Calculated properties

bare tungsten(110), reaction Mo(cht)(CO)3 → C10H7MoO3* + H* (by C-H scission; Mo(cht)(CO)3 = tricarbonyl(cycloheptatriene)molybdenum), 1.13 nm² cell
functional: optB88-vdW//r2SCAN+rVV10
remark: r2SCAN+rVV10 missed its lab check on barriers
TS energy relative to separated reactants: -4.71 eV

amorphous SiO2 with 4.1 OH per nm², reaction O-[C5H13O2Si]* + MoF6 → O-MoF5* + [C5H13O2Si]F at a full inhibitor layer of trimethoxy(propyl)silane (bound by Si(nPr)(OMe)3 + H* → SiC5H13O2* + CH4O; 2.8 per nm²), less one molecule per cell,, 1.45 nm² cell
functional: r2SCAN+rVV10
remark: not checked against measurements; from a constrained structure, not a true saddle; one patch of a glass that a learned potential made; the slab has a lower form
TS energy relative to separated reactants: 1.11 eV
reaction barrier from the adsorbed state: 1.68 eV

amorphous Al$_{2}$O$_{3}$ with 7.2×10¹⁴ OH/cm², reaction MoF6 → MoF5* + F* at a full inhibitor layer of ethanol (bound by EtOH + OH* → C2H5O* + H2O; 5.4 per nm²), 1.11 nm² cell
functional: rev-vdW-DF2//r2SCAN+rVV10
remark: not checked against measurements; one patch of a glass that a learned potential made; the slab has a lower form
TS energy relative to separated reactants: 0.58 eV
reaction barrier from the adsorbed state: 0.90 eV
TS energy on the inhibited surface relative to that on the uninhibited surface, each at its best site: 2.01 eV
energy change of reaction from isolated reactants to adsorbed products: 0.20 eV

bare copper(111), reaction C5HF6O2* + H2O → Hhfac + OH* at a full inhibitor layer of hexafluoroacetylacetone (enol) (bound by Hhfac → C5HO2F6* + ½ H2; 2.7 per nm²), 1.48 nm² cell
functional: RPBE//r2SCAN+rVV10
remark: r2SCAN+rVV10 missed its lab check on layers' densities and losses
TS energy relative to separated reactants: 1.60 eV
energy change of reaction from isolated reactants to adsorbed products: 1.55 eV
reaction energy from the separated reactants to the separated products: -1.33 eV
by-product desorption energy: -2.88 eV